Computed values

formula & case & theory & remark & result \\
\hline
SiH3(NiPr2) on the unhydroxylated, clean rutile SnO2(110) slab & coverage 0.78 per nm², reacted: split into SiC6H16N (on O) and H (on O), 1 Si-H bond opened & rev-vdW-DF2//r2SCAN+rVV10 & not checked against measurements; electrons probably enter the slab's conduction band, so it's sensitive to the cell and method; depends on the slab's thickness; other products may be lower & energy of reactive adsorption from the gas phase, negative for exothermic adsorption -4.02 eV \\
F transfer to the surface (NbF5* → NbF4* + F*) on the Si-terminated NbSi2(10-12) slab with a preadsorbed Cl layer of 7.8 atoms nm⁻² & 1.53 nm² cell & harmonic transition-state theory on RPBE//rev-vdW-DF2 & the surface itself rearranges; the layer rearranges into a lower form than its reference; the layer has a lower arrangement that the search missed; counts from the reactant's rearranged layer; may be too fast, as any rise to the separated fragments isn't counted; the reactant is unbound in this method, so this means little & decadic logarithm of the forward rate coefficient in s⁻¹ at 200 °C 0.7; decadic logarithm of the forward rate coefficient in s⁻¹ at 300 °C 2.6; decadic logarithm of the forward rate coefficient in s⁻¹ at 400 °C 3.9 \\